First-principles data

- trigonal CaSiTeO6 [P312]: r2SCAN meta-GGA NLO coefficient d_powder 2.15 pm/V, largest second-harmonic generation d coefficient for all-parallel polarisations 3.12 pm/V, Miller δ 0.196 pm/V
- rhombohedral CaIn2ZrO6 [R3]: r2SCAN meta-GGA NLO coefficient d_powder 1.56 pm/V, largest second-harmonic generation d coefficient for all-parallel polarisations 2.26 pm/V, Miller δ 0.050 pm/V
- orthorhombic Sr2BiVO6 [Cmc21]: r2SCAN meta-GGA NLO coefficient d_powder 1.31 pm/V, largest second-harmonic generation d coefficient for all-parallel polarisations 2.47 pm/V, Miller δ 0.072 pm/V
- hexagonal LiTcO4·3H2O [P63mc]: r2SCAN meta-GGA NLO coefficient d_powder 1.11 pm/V, largest second-harmonic generation d coefficient for all-parallel polarisations 1.32 pm/V, Miller δ 0.204 pm/V
- hexagonal WSe2 [P63mc]: r2SCAN meta-GGA NLO coefficient d_powder 3.17 pm/V, largest second-harmonic generation d coefficient for all-parallel polarisations 5.69 pm/V, Miller δ 0.003 pm/V
- rhombohedral ZnSc2GeO6 [R3]: r2SCAN meta-GGA NLO coefficient d_powder 2.31 pm/V, largest second-harmonic generation d coefficient for all-parallel polarisations 3.16 pm/V, Miller δ 0.066 pm/V
- Al4SiC4 [P63mc]: r2SCAN meta-GGA NLO coefficient d_powder 4.37 pm/V, largest second-harmonic generation d coefficient for all-parallel polarisations 10.0 pm/V, Miller δ 0.019 pm/V
- tetragonal Ag2InAlSe4 [I-4]: r2SCAN meta-GGA NLO coefficient d_powder 28.5 pm/V, largest second-harmonic generation d coefficient for all-parallel polarisations 39.0 pm/V, Miller δ 0.132 pm/V
- ZnInGaSe2S2 [C2]: r2SCAN meta-GGA NLO coefficient d_powder 21.2 pm/V, largest second-harmonic generation d coefficient for all-parallel polarisations 29.6 pm/V, Miller δ 0.167 pm/V
- Ca5TiN4F2 [Amm2]: r2SCAN meta-GGA NLO coefficient d_powder 9.26 pm/V, largest second-harmonic generation d coefficient for all-parallel polarisations 13.2 pm/V, Miller δ 0.206 pm/V
- trigonal MgCdTe2 [P3m1]: r2SCAN meta-GGA NLO coefficient d_powder 20.7 pm/V, largest second-harmonic generation d coefficient for all-parallel polarisations 48.0 pm/V, Miller δ 0.068 pm/V
- rhombohedral Ba3In4O9 [R32]: r2SCAN meta-GGA NLO coefficient d_powder 0.29 pm/V, largest second-harmonic generation d coefficient for all-parallel polarisations 0.42 pm/V, Miller δ 0.008 pm/V
- PbZrO3 [P4mm]: r2SCAN meta-GGA NLO coefficient d_powder 6.06 pm/V, largest second-harmonic generation d coefficient for all-parallel polarisations 7.17 pm/V, Miller δ 0.065 pm/V
- triclinic Lu3Y5O12 [P1]: r2SCAN meta-GGA NLO coefficient d_powder 0.13 pm/V, largest second-harmonic generation d coefficient for all-parallel polarisations 0.19 pm/V, Miller δ 0.006 pm/V
- triclinic Bi2MgTiO6 [P1]: r2SCAN meta-GGA NLO coefficient d_powder 6.49 pm/V, largest second-harmonic generation d coefficient for all-parallel polarisations 11.0 pm/V, Miller δ 0.104 pm/V
- ZnCr2O7 [P21]: r2SCAN meta-GGA NLO coefficient d_powder 1.41 pm/V, largest second-harmonic generation d coefficient for all-parallel polarisations 3.08 pm/V, Miller δ 0.112 pm/V
- triclinic Ag2InAsS4 [P1]: r2SCAN meta-GGA NLO coefficient d_powder 122 pm/V, largest second-harmonic generation d coefficient for all-parallel polarisations 185 pm/V, Miller δ 0.195 pm/V
- ScAlSe3 [Ama2]: r2SCAN meta-GGA NLO coefficient d_powder 7.65 pm/V, largest second-harmonic generation d coefficient for all-parallel polarisations 13.7 pm/V, Miller δ 0.064 pm/V
- tetragonal Cd(BH4)2 [P42nm]: r2SCAN meta-GGA NLO coefficient d_powder 0.95 pm/V, largest second-harmonic generation d coefficient for all-parallel polarisations 2.33 pm/V, Miller δ 0.124 pm/V
- orthorhombic Rb2Al2Si3O10 [Fdd2]: r2SCAN meta-GGA NLO coefficient d_powder 0.07 pm/V, largest second-harmonic generation d coefficient for all-parallel polarisations 0.12 pm/V, Miller δ 0.029 pm/V
- rhombohedral CsBe2(BO3)F2 [R32]: r2SCAN meta-GGA NLO coefficient d_powder 0.34 pm/V, largest second-harmonic generation d coefficient for all-parallel polarisations 0.50 pm/V, Miller δ 0.182 pm/V
- monoclinic KLaP4O12 [P21]: r2SCAN meta-GGA NLO coefficient d_powder 0.25 pm/V, largest second-harmonic generation d coefficient for all-parallel polarisations 0.39 pm/V, Miller δ 0.066 pm/V
- monoclinic AgMg2InS4 [Cm]: r2SCAN meta-GGA NLO coefficient d_powder 6.46 pm/V, largest second-harmonic generation d coefficient for all-parallel polarisations 11.0 pm/V, Miller δ 0.104 pm/V
- WSeS [P-6m2]: r2SCAN meta-GGA NLO coefficient d_powder 8.60 pm/V, largest second-harmonic generation d coefficient for all-parallel polarisations 12.5 pm/V, Miller δ 0.008 pm/V